Computed values

bilayer 3R-WS₂ with stacking sequence AbA-BcB from bottom to top, sites lettered from the bottom, anions in capitals, in an applied vertical field D/ε0, positive upward, atoms held fixed, steps are vacuum above minus below, without the applied field's own drop
functional: r²SCAN+rVV10
remark: not checked against measurements
potential step ΔV under a vertical field of 2 V/nm: 1981.8 mV